According to PBEsol, Mn3NP (Cmcm, No. 63) has a net moment of 1.10 μB per atom. At the PBEsol level, CoO (P42/mmc, No. 131) (remark: doubtful) shows a net moment of 0.28 μB per atom.